First-principles data

Calculations on the cubic potassium hexachloropalladate(IV) (110)/tetragonal tin dioxide (110) heterojunction with r2SCAN+rVV10 with HSE06 band edges yield a valence band offset of the film with respect to the substrate of 0.972 eV and a conduction band offset of the film with respect to the substrate of 0.257 eV.
With r2SCAN+rVV10 with HSE06 band edges, we obtain for the cubic boron phosphide (110)/trigonal SrMg2As2(0001) heterojunction, fit 2 a valence band offset of the film with respect to the substrate of -0.698 eV and a conduction band offset of the film with respect to the substrate of -0.606 eV.